First-principles data

Hf<sub>6</sub>Zr<sub>2</sub>C<sub>4</sub>N [C2/m] / DFT (r2SCAN) / energy of mixing from Hf8C4N and Zr8C4N in the R-3m structure -0.898 meV/atom
HfZr<sub>7</sub>C<sub>4</sub>N [R3m] / HISS / energy of mixing from Hf8C4N and Zr8C4N in the R-3m structure -1.380 meV/atom